- Ni$_3$Se$_8$ [R$\bar{3}$, no. 148]: r2SCAN meta-GGA formation energy -0.2 eV/atom
- AgCsS$_2$SeZr [P2$_1$/m, no. 11]: r2SCAN+rVV10 formation energy -1.4 eV/atom